Within RPBE on r²SCAN geometries, Ir impurity in TiSi (space group Pnma) (rich limits set by the pure elements or spontaneous vacancies, ignoring other compounds) (remark: the same calculation in r2SCAN missed its lab check; this route is in doubt) is found to have an equilibrium activation energy of diffusion by Si vacancies, from its most stable site (Ti-rich) of 3.45 eV and an equilibrium activation energy of diffusion by Si vacancies, from its most stable site (Si-rich) of 5.40 eV.